Task: estimate the PET-MAD-S 1.6 (machine-learned potential) result for tetragonal Nb2S5 (I4/mmm, #139).
Answer: E_f -0.60 eV per atom